Q: What does PBEsol give for a (10-10)-oriented MgLaPd2Ge2 surface (P-3m1) (3.7 Å slab)?
A: The specific surface energy is 1.52 J/m^2.

Q: What does PET-MAD-S 1.6 (machine-learned potential) give for a (101)-oriented Sc2Cu2Sn surface (P4/mbm) (6.2 Å slab)?
A: The specific surface energy is 1.53 J/m^2.

Q: What does r²SCAN give for a (11-20)-oriented HfAgZn surface (P-6m2) (9.0 Å slab)?
A: The specific surface energy is 1.67 J/m^2.

Task: estimate the r²SCAN result for a (111)-oriented Zr3Sn surface (Pm-3m) (15.3 Å slab).
Answer: specific surface energy 1.45 J/m^2

Q: What does AM05 give for a (010)-oriented Na2Cu2ZrS4 surface (C2/m) (3.7 Å slab) (remark: doubtful: it includes the strain energy of another functional's geometry)?
A: The specific surface energy is 0.43 J/m^2.

Task: estimate the mBEEF result for a (001)-oriented Pd5Se2 surface (C2/c) (10.9 Å slab) (remark: doubtful: it includes the strain energy of another functional's geometry).
Answer: specific surface energy 0.54 J/m^2

Task: estimate the optB88-vdW result for a (100)-oriented Ca2PF surface (Pmmn) (9.6 Å slab).
Answer: specific surface energy 1.44 J/m^2

Task: estimate the LDA result for a (100)-oriented ordered AgTe0.5S0.5 surface (Cmc21) (6.7 Å slab) (remark: doubtful: it includes the strain energy of another functional's geometry).
Answer: specific surface energy 0.33 J/m^2

Task: estimate the r²SCAN result for a (110)-oriented ordered Sr2.5Ca0.5Zn2 surface (P4/mmm) (10.9 Å slab).
Answer: specific surface energy 0.56 J/m^2

Task: estimate the r²SCAN+rVV10 result for a (001)-oriented TaNi surface (P4/nmm) (17.3 Å slab).
Answer: specific surface energy 3.81 J/m^2

Task: estimate the HSE06 result for the (110) surface of YSO (Cmce) (5.1 Å film).
Answer: specific surface energy 1.05 J/m^2

Task: estimate the HSE06 result for the (110) surface of Ta2AuAl (P4/mmm) (4.0 Å film) (remark: doubtful: it includes the strain energy of another functional's geometry).
Answer: specific surface energy 2.04 J/m^2